Calculations on Ba4Zn3 (R-3m) with r²SCAN (remark: metallic, and in good metals electrons carry most of the heat) yield a ratio of bulk to shear moduli (K/G) of 1.67, a longitudinal speed of sound of 2.63 km s⁻¹, a shear sound velocity of 1.52 km s⁻¹, a Debye-averaged speed of sound of 1.69 km s⁻¹, a characteristic Debye temperature Θ of 148 K and a minimum lattice thermal conductivity of 0.27 W/(m K).
With r²SCAN, we obtain for rhombohedral Ba2Rh3Sn (R-3m) (remark: metallic, and in good metals electrons carry most of the heat) a ratio of bulk to shear moduli (K/G) of 2.54, a longitudinal speed of sound of 3.88 km s⁻¹, a shear sound velocity of 1.97 km s⁻¹, a Debye-averaged speed of sound of 2.21 km s⁻¹, a characteristic Debye temperature Θ of 235 K and a minimum lattice thermal conductivity of 0.55 W/(m K).
Calculations on monoclinic CaO8P2SnSr (P2_1/m) with r²SCAN yield a ratio of bulk to shear moduli (K/G) of 2.51, a longitudinal speed of sound of 3.95 km s⁻¹, a shear sound velocity of 2.01 km s⁻¹, a Debye-averaged speed of sound of 2.26 km s⁻¹, a characteristic Debye temperature Θ of 276 K and a minimum lattice thermal conductivity of 0.75 W/(m K).
With r²SCAN, we obtain for hexagonal Sn3Y5 (P6_3/mcm) (remark: metallic, and in good metals electrons carry most of the heat) a ratio of bulk to shear moduli (K/G) of 1.36, a longitudinal speed of sound of 4.73 km s⁻¹, a shear sound velocity of 2.88 km s⁻¹, a Debye-averaged speed of sound of 3.18 km s⁻¹, a characteristic Debye temperature Θ of 310 K and a minimum lattice thermal conductivity of 0.62 W/(m K).
Calculations on Y2FeRh2Ir2B4 (Fmmm) with r²SCAN (remark: metallic, and in good metals electrons carry most of the heat) yield a ratio of bulk to shear moduli (K/G) of 1.75, a longitudinal speed of sound of 6.03 km s⁻¹, a shear sound velocity of 3.43 km s⁻¹, a Debye-averaged speed of sound of 3.82 km s⁻¹, a characteristic Debye temperature Θ of 483 K and a minimum lattice thermal conductivity of 1.3 W/(m K).
With r²SCAN, we obtain for pseudowollastonite-type SrGeO3 (C2/c) a ratio of bulk to shear moduli (K/G) of 1.85, a longitudinal speed of sound of 5.31 km s⁻¹, a shear sound velocity of 2.97 km s⁻¹, a Debye-averaged speed of sound of 3.31 km s⁻¹, a characteristic Debye temperature Θ of 391 K and a minimum lattice thermal conductivity of 0.99 W/(m K).
With r²SCAN, we obtain for cubic AgAlCuMg (F-43m) (remark: metallic, and in good metals electrons carry most of the heat) a ratio of bulk to shear moduli (K/G) of 2.30, a longitudinal speed of sound of 5.08 km s⁻¹, a shear sound velocity of 2.66 km s⁻¹, a Debye-averaged speed of sound of 2.98 km s⁻¹, a characteristic Debye temperature Θ of 356 K and a minimum lattice thermal conductivity of 0.94 W/(m K).
Calculations on cubic Cr4CuFeS4Se4 (F-43m) with r²SCAN yield a ratio of bulk to shear moduli (K/G) of 2.11, a longitudinal speed of sound of 5.28 km s⁻¹, a shear sound velocity of 2.85 km s⁻¹, a Debye-averaged speed of sound of 3.18 km s⁻¹, a characteristic Debye temperature Θ of 355 K and a minimum lattice thermal conductivity of 0.86 W/(m K).
In experiments on Cu2O3Sr (Cmmm), the Debye temperature is 400 K (calorimetric, approximate value, low-temperature specific heat). With r²SCAN, we obtain for orthorhombic Cu2O3Sr (Cmmm) a ratio of bulk to shear moduli (K/G) of 2.07, a longitudinal speed of sound of 5.69 km s⁻¹, a shear sound velocity of 3.08 km s⁻¹, a Debye-averaged speed of sound of 3.44 km s⁻¹, a characteristic Debye temperature Θ of 433 K and a minimum lattice thermal conductivity of 1.2 W/(m K).
With r²SCAN, we obtain for AgAu4Zn (C2/m) (remark: metallic, and in good metals electrons carry most of the heat) a ratio of bulk to shear moduli (K/G) of 8.00, a longitudinal speed of sound of 3.20 km s⁻¹, a shear sound velocity of 1.05 km s⁻¹, a Debye-averaged speed of sound of 1.19 km s⁻¹, a characteristic Debye temperature Θ of 138 K and a minimum lattice thermal conductivity of 0.45 W/(m K).
Calculations on orthorhombic C2FeN2Sr2 (Ibam) with r²SCAN yield a ratio of bulk to shear moduli (K/G) of 2.15, a longitudinal speed of sound of 5.99 km s⁻¹, a shear sound velocity of 3.21 km s⁻¹, a Debye-averaged speed of sound of 3.58 km s⁻¹, a characteristic Debye temperature Θ of 440 K and a minimum lattice thermal conductivity of 1.2 W/(m K).
Calculations on IrCuSn2 (P-3m1) with r²SCAN (remark: metallic, and in good metals electrons carry most of the heat) yield a ratio of bulk to shear moduli (K/G) of 2.78, a longitudinal speed of sound of 4.00 km s⁻¹, a shear sound velocity of 1.97 km s⁻¹, a Debye-averaged speed of sound of 2.22 km s⁻¹, a characteristic Debye temperature Θ of 246 K and a minimum lattice thermal conductivity of 0.62 W/(m K).
Calculations on tetragonal Ga4Pd4Pt5 (I4/m) with r²SCAN (remark: metallic, and in good metals electrons carry most of the heat) yield a ratio of bulk to shear moduli (K/G) of 4.18, a longitudinal speed of sound of 4.22 km s⁻¹, a shear sound velocity of 1.80 km s⁻¹, a Debye-averaged speed of sound of 2.03 km s⁻¹, a characteristic Debye temperature Θ of 246 K and a minimum lattice thermal conductivity of 0.72 W/(m K).
Calculations on FeB-type PtY with r²SCAN (remark: metallic, and in good metals electrons carry most of the heat) yield a ratio of bulk to shear moduli (K/G) of 3.18, a longitudinal speed of sound of 3.84 km s⁻¹, a shear sound velocity of 1.81 km s⁻¹, a Debye-averaged speed of sound of 2.03 km s⁻¹, a characteristic Debye temperature Θ of 216 K and a minimum lattice thermal conductivity of 0.53 W/(m K).
Calculations on tetragonal Pd4PtSc5 (P4/mmm) with r²SCAN (remark: metallic, and in good metals electrons carry most of the heat) yield a ratio of bulk to shear moduli (K/G) of 3.02, a longitudinal speed of sound of 4.82 km s⁻¹, a shear sound velocity of 2.31 km s⁻¹, a Debye-averaged speed of sound of 2.60 km s⁻¹, a characteristic Debye temperature Θ of 296 K and a minimum lattice thermal conductivity of 0.77 W/(m K).
With r²SCAN, we obtain for monoclinic AlBH5NO9P2 (P2_1/c) a ratio of bulk to shear moduli (K/G) of 1.44, a longitudinal speed of sound of 6.53 km s⁻¹, a shear sound velocity of 3.92 km s⁻¹, a Debye-averaged speed of sound of 4.34 km s⁻¹, a characteristic Debye temperature Θ of 613 K and a minimum lattice thermal conductivity of 1.8 W/(m K).